Simulation summary

Within DFT-r2SCAN, Be on Ga's site next to S on O's site in β-Ga2O3 (C2/m) (charge +3, on the O site with 4 Ga at 1.87 to 2.07 Å and the Ga site with 6 O at 1.94 to 2.07 Å) (remark: such values missed their lab check, which had only other elements) is found to have an initial-state Ga 2p core-level shift (CLS) in binding energy vs. pristine bulk, mean over 2 atoms 2.7 Å from the defect centre of 1.42 eV, a Ga 2p initial-state CLS (binding-energy scale, perfect-crystal reference) of one atom at a distance of 2.9 Å from the defect centre of 1.37 eV, an initial-state Ga 2p core-level shift (CLS) in binding energy vs. pristine bulk, mean over 2 atoms 3.2 Å from the defect centre of 1.40 eV and an initial-state Ga 2p core-level shift (CLS) in binding energy vs. pristine bulk, mean over 2 atoms 3.8 Å from the defect centre of 0.93 eV.
Within PBEsol ΔSCF on r2SCAN+rVV10 geometries, an N atom (bonded to 2 C and W) of intact adsorbed W(NtBu)2(NMe2)2 on bare C54-TiSi2(001) (coverage 0.64 per nm²) (remark: not checked against measurements; the thin slab distorts; the surface is metastable, as it has a lower form; partly dissociated, with a bond stretched by over 18%; a bond of the surface opens) is found to have a core-level N 1s binding-energy shift (relative to N bonded to 2 C and W in gaseous W(NtBu)2(NMe2)2, after adding the adsorbate-free surface's work function) of -1.78 eV.
Mn_Ga–S_N in GaN (charge +1, spin 2, about Cs symmetry, nucleus: Ga with 4 N at 1.93 to 1.96 Å, 3.28 Å from the atom with the most spin, mean of 2 alike) was studied in DFT-HSE06, where its ⁶⁹Ga quadrupole coupling constant equals -5.92 MHz, its asymmetry parameter of the electric-field-gradient (EFG) tensor equals 0.27, its ∫(ρ↑ − ρ↓) dV over the atom's Voronoi cell equals 0.011 electrons, its s contribution to the site's PAW-sphere spin magnetisation equals 0.004 electrons, its l = 1 component of the spin population in the atom's PAW sphere equals 0.006 electrons and its d-orbital spin population in the atom's PAW sphere equals 0.002 electrons.
Within harmonic transition-state theory on optB88-vdW//rev-vdW-DF2, AlH2(N(CH3)2)* → AlH(N(CH3)2)* + H* on Al-terminated Ni2Al3(10-11) (remark: the same calculation in rev-vdW-DF2 missed its lab check on barriers) is found to have a log10 of the rate constant of the forward reaction in s⁻¹ at 200 °C of 7.7, a log10 of the rate constant of the forward reaction in s⁻¹ at 300 °C of 8.7, a log10 of the rate constant of the forward reaction in s⁻¹ at 400 °C of 9.4, a log₁₀(k_−1/s⁻¹), reverse step, per site with θ = 1 for each reacting adsorbate, T = 300 °C of 9.3 and a log10 of the probability of reaction per surface impingement from the gas at 300 °C of 0.0.
Within DFT (LDA), tetragonal (P42/nmc) HfO2 co-doped with 6.25 at.% Ca and 6.25 at.% W (cation basis) (zero pressure, one Hf28Ca2W2O64 SQS) (remark: not checked against measurements; the tetragonal cell is distorted, and is tetragonal only on average) is found to have a shortest lattice parameter of the pseudocubic cell of 5.029 Å, an intermediate pseudocubic lattice parameter of 5.055 Å and a longest edge of the pseudocubic cell of 5.096 Å.
the reaction HCOOH* → CHOH* + O* on Mo(321) precovered with 3.6 N(CH3)2 per nm² (1.11 nm² cell) was studied in rev-vdW-DF2, where its O-C bond length in the transition state (breaking bond) equals 1.81 Å, its ν_imag of the transition state (magnitude, slab frozen) equals 228 cm^-1, its Bader charge on the adsorbate in the transition state (net) equals -1.08 e and its ZPVE correction to the forward barrier height equals -0.04 eV.
Within PBEsol on HSE06 geometries, Mg on Al's site next to Ti on Al's site in wurtzite AlN (P63mc) (charge -1, spin 1/2, about Cs symmetry, nucleus: Al with 4 N at 1.85 to 1.90 Å, 3.18 Å from the atom with the most spin, mean of 2 alike) (remark: the isotropic part lacks core polarization) is found to have a ²⁷Al isotropic hyperfine coupling constant of 14.2 MHz and an axial part b of the aluminum-27 hyperfine interaction (A∥ = A_iso + 2b) of 1.05 MHz.
Within DD-PBE0 on HSE06 geometries, Nb_Hf–V_O in monoclinic HfO2 (#14) (charge -2, spin 1/2, on the O site with 4 Hf at a mean 2.20 Å, about C1 symmetry, nucleus: O with 3 Hf at 2.03 to 2.15 Å, 3.5 Å from the atom with the most spin) is found to have a ¹⁷O A_iso of -7.87 MHz, a ¹⁷O anisotropic hfi parameter (A∥ − a)/2 of -3.01 MHz, a ¹⁷O quadrupole coupling constant of 0.93 MHz and a ∫(ρ↑ − ρ↓) dV over the atom's Voronoi cell of 0.029 electrons.
An ordered monolayer of the thiol C11H24OS (R-SH → RS* + H*, R = 11-hydroxyundecyl, H* on a surface anion) on clean rutile SnO2(110) (grafting density 2.33 molecules/nm², 1 per simulation cell) was studied in optB88-vdW on rev-vdW-DF2 geometries (remark: this kind of calculation missed its lab check; sensitive to the slab's thickness; such changes were mostly too negative), where its change in work function after coating, taken as the vacuum-level step with band bending neglected equals -0.28 eV.
Within ωB97M-V/SMD//B3LYP-D4, transition state 2 of the Sn(OH)3-OSn(OH)3 + HF2⁻ reaction in aqueous solution (Sn–O scission, cluster model of SnO2) (4 further explicit waters, etchant at 1 mol/L, a path on which the metal first binds the new group; at this point: Sn-F forms and H transfer) is found to have a Sn–O(leaving group) Wiberg bond index of 0.44, an IAO charge on the central Sn atom of 2.00 e, an IAO partial charge of the leaving oxygen atom of -0.87 e and a WBI(Sn–F, forming) of 0.07.
Within r2SCAN+rVV10, the band of the twist of GeH2 bonded to Ge and Si (one mode per cell) at the reacting site after the step Ge2H6(g) → Ge2H5* + H* (at neighbouring atoms of two dimers in one row (bare Si and bare Si)) on Si(001)-2×1 surface without adsorbates (cell area 2.4 nm²) (remark: not checked against measurements; the product may have lower forms) is found to have an infrared intensity per cell for polarization perpendicular to the surface of 0.6 km/mol.
gaseous HfCp(NH2)2 (name: diamido(cyclopentadienyl)hafnium) was studied in binary-encounter-Bethe (BEB) theory on G0W0 levels//ωB97X-D3(BJ) (remark: not checked against measurements), where its kiz (Maxwellian, Te = 2 eV) equals 2.3e-15 m³/s, its kiz (Maxwellian, Te = 3 eV) equals 1.1e-14 m³/s, its kiz (Maxwellian, Te = 5 eV) equals 4.9e-14 m³/s and its kiz (Maxwellian, Te = 10 eV) equals 2e-13 m³/s.
Al(N(CH3)2)Br2 adsorbed on Al-terminated D023-ZrAl3(110) was studied in optB88-vdW//rev-vdW-DF2 (remark: the same calculation in rev-vdW-DF2 missed its lab check), where its adsorption energy (negative values indicate binding) equals -2.77 eV and its formation energy relative to Al(s), HBr(g), CH4(g), NH3(g) and H2(g) equals -3.58 eV.
Within RPBE//rev-vdW-DF2, CH3CH2OH(ads) → CH3CHOH(ads) + H(ads) on Ru(0001) at a Cl precoverage of 5.9 nm⁻² (surface cell area 1.02 nm²) (remark: not checked against measurements) is found to have an energy of reaction with all species adsorbed separately of 0.78 eV.
one H atom on free-standing monolayer h-BN with a six-atom hole (one ring) whose 6 rim atoms each carry one H (at its landing site) was studied in r2SCAN+rVV10, where its distance along the surface normal from the sheet mid-plane equals 0.86 Å, its net Bader charge of hydrogen equals -0.39 e, its magnetic moment on H within the projector augmented-wave sphere equals 0.14 μB, its nearest-neighbour H(guest)–B(sheet) separation equals 1.27 Å, its largest sheet-atom displacement equals 0.97 Å and its net spin magnetisation equals 1 μB.
Within DFT-r2SCAN, sulfur trapped by the nickel vacancy in Ni2Si (#62) (most stable inequivalent Ni site, 8 Ni neighbours around S, a single Si moved off its own site onto an Ni site, including the vacancy formation energy, gaseous S2 as S source, Ni removed to elemental Ni) (remark: not checked against measurements) is found to have an E_sol (no ZPE) of 2.62 eV and a dissolution energy including zero-point vibrational energy of 2.66 eV.